Computed values

r²SCAN predicts that CaYRhGa in Amm2 has an electrons per atom (filled shells, Y 4d) of 1.9, a band centre from the Fermi level (filled shells, Y 4d) of -1.96 eV, an electrons per atom (filled shells, Rh 4d) of 8.5, a band centre from the Fermi level (filled shells, Rh 4d) of -2.34 eV, an electrons per atom (filled shells, Ga 4s) of 1.4 and a band centre from the Fermi level (filled shells, Ga 4s) of -6.42 eV.
r²SCAN+rVV10 gives CePrH2Cl4 in P-6m2 an electrons per atom (filled shells, Ce 5d) of 1.7, an electrons per atom (filled shells, Ce 4f) of 1.2, a band centre from the valence band top (filled shells, Ce 4f) of -0.32 eV, an electrons per atom (filled shells, Pr 5d) of 1.7, an electrons per atom (filled shells, H 1s) of 1.1 and a band centre from the valence band top (filled shells, H 1s) of -3.48 eV.
r²SCAN predicts that Ba6AgGa2 in Immm has an electrons per atom (filled shells, Ga 4p) of 3.1 and a band centre from the Fermi level (filled shells, Ga 4p) of -0.98 eV.
r²SCAN gives BaNd2In2O7 in P42/mnm an electrons per atom (filled shells, Ba 5p) of 5.9, a band centre from the valence band top (filled shells, Ba 5p) of -11.00 eV, an electrons per atom (filled shells, Nd 5d) of 1.2, a band centre from the valence band top (filled shells, Nd 5d) of -2.20 eV, an electrons per atom (filled shells, In 5s) of 0.5 and a band centre from the valence band top (filled shells, In 5s) of -4.98 eV.
r²SCAN gives HfZr2Pt2 in P4/mbm an electrons per atom (filled shells, Hf 5d) of 2.9, a band centre from the Fermi level (filled shells, Hf 5d) of -1.89 eV, an electrons per atom (filled shells, Zr 4d) of 3.0, a band centre from the Fermi level (filled shells, Zr 4d) of -2.52 eV, an electrons per atom (filled shells, Pt 5d) of 8.8 and a band centre from the Fermi level (filled shells, Pt 5d) of -4.10 eV.
r²SCAN gives Ti3Mn2In in P4/mmm an electrons per atom (filled shells, Ti 3d) of 2.9, a band centre from the Fermi level (filled shells, Ti 3d) of -1.86 eV, an electrons per atom (filled shells, Mn 3d) of 6.0, a band centre from the Fermi level (filled shells, Mn 3d) of -1.51 eV, an electrons per atom (filled shells, In 5s) of 1.1 and a band centre from the Fermi level (filled shells, In 5s) of -6.48 eV.
r²SCAN gives Rb4GeO4 in P21/c an electrons per atom (filled shells, Rb 4p) of 6.0, a band centre from the valence band top (filled shells, Rb 4p) of -10.02 eV, an electrons per atom (filled shells, Ge 4s) of 0.6, a band centre from the valence band top (filled shells, Ge 4s) of -5.52 eV, an electrons per atom (filled shells, Ge 4p) of 1.0 and a band centre from the valence band top (filled shells, Ge 4p) of -2.67 eV.
r²SCAN gives Y2RhAs in Amm2 an electrons per atom (filled shells, Y 4d) of 2.0, a band centre from the Fermi level (filled shells, Y 4d) of -2.20 eV, an electrons per atom (filled shells, Rh 4d) of 8.5, a band centre from the Fermi level (filled shells, Rh 4d) of -1.98 eV, an electrons per atom (filled shells, As 4s) of 1.5 and a band centre from the Fermi level (filled shells, As 4s) of -11.06 eV.